First-principles data

## HgSnAs₂ in #122
PET-OMAD-S (machine-learned potential) results
heat of formation: 0.00 eV per atom

## LiAlI4 in I-4
r2SCAN results
directionally averaged hole effective mass (harmonic mean): 1.413 m_0

## CaNiCu₂ in #160
r2SCAN results
cell volume per atom: 17.4 Å^3/atom

## K₂Ca₂SbBi in #99
rev-vdW-DF2 results
remark: doubtful
directionally averaged hole effective mass (harmonic mean): 2.201 m_0

## Ti₂NbAl₃ in #164
LDA results
density of states N(E) averaged over approximately E_F ± 0.2 eV: 0.650 states/eV per atom

## Zn₂N in #58
r2SCAN results
cell volume per atom: 12.1 Å^3/atom

## cadmium selenogallate (CdGa₂Se₄) in #111, cell parameters taken from MgGa₂Se₄
SCAN+rVV10 results
theoretical E_g^dir: 1.518 eV
measured: unstrained CdGa2Se4 (I-4): smallest direct gap 2.43 eV (direct, optical absorption)

## ordered GaP₀.₅As₀.₅ in #156, biaxially strained by +1% in the (0001) plane
WC results
cell volume per atom: 22.1 Å^3/atom

## Sc3Ru2Si in P4/mmm
PBEsol results
remark: without LO-TO splitting
top zone-centre optical mode: 335 cm⁻¹

## Sr₂PtAl in #160, uniaxially strained by +1% along [112̄0]
r2SCAN results
length of lattice vector a: 4.327 Å
c-axis lattice parameter: 25.09 Å
mass per unit volume: 4.828 g cm⁻³
average nearest-neighbor distance ⟨d_NN⟩: 2.892 Å
smallest first-neighbour distance of aluminum: 2.500 Å
maximum distance from Al to its first-shell neighbors: 2.512 Å

## HgGaAlSe₄ in #82
PBEsol results
heat of formation: -0.58 eV per atom

## Mg2CdZnO4 in I-42m, +0.8% biaxial strain in the (001) plane
r2SCAN+D3(BJ) results
remark: without LO-TO splitting
top zone-centre optical mode: 535 cm⁻¹